r²SCAN+D3(BJ) gives β-InSe (P63/mmc) an average electron effective mass of 0.12 m₀. Experimentally, InSe (phase not stated) has an electron mass of 0.143 m_e.